DFT results

Within harmonic transition-state theory on r2SCAN+rVV10//rev-vdW-DF2, the cleavage of the Co–CH3C(O)CC(CH3)O bond in Co(CH3C(O)CC(CH3)O)(acac)* to form Co(acac)* and CH3C(O)CC(CH3)O* on Co/Si-terminated CoSi2(110) (acac: acetylacetonate) (remark: the same calculation in rev-vdW-DF2 missed its lab check on barriers; the surface itself rearranges; the barrier may be too low, as DFT didn't follow the whole path; the barrier may be far too high, as the path may not begin at the reactant's lowest pose) is found to have a log10 kb (s⁻¹ per site, unit coverages) at 300 °C of -7.0.